According to GLLB-SC, Ge4SSe3 in Pm (remark: doubtful) has a directionally averaged hole effective mass (harmonic mean) of 0.607 m_0.

According to PBEsol, 4H-silicon carbide has a directionally averaged hole effective mass (harmonic mean) of 0.622 m_0. As measured, it has a hole mass of 1 m_e (4H, density-of-states).

According to PBEsol, BaPbTi2O6 in Pmm2 ((010) biaxial strain, ε = +0.8%) (remark: doubtful) has a directionally averaged hole effective mass (harmonic mean) of 1.046 m_0.

According to PBEsol, CdHgZn2Te4 in R3m ((0001) biaxial strain, ε = +0.75%) (remark: doubtful: the gap is so narrow that the bands may be inverted) has a directionally averaged hole effective mass (harmonic mean) of 0.066 m_0.

At the PBE level, HfZrS3O in Immm (Imm2-type order, 57% pairs of dissimilar atoms) shows a directionally averaged hole effective mass (harmonic mean) of 0.382 m_0 and a ΔE vs. Amm2 order of 100.3 meV per atom.

At the BLYP level, Sn3SiO8 in Cmmm (+2% biaxial strain in the (100) plane) shows a directionally averaged hole effective mass (harmonic mean) of 1.703 m_0.

At the LAK level, Ge5SiN8 in I-4 (remark: doubtful) shows a directionally averaged hole effective mass (harmonic mean) of 1.536 m_0.

At the PBEsol level, Pb2ZrHfO6 in Fm-3m (remark: doubtful) shows a directionally averaged hole effective mass (harmonic mean) of 0.708 m_0.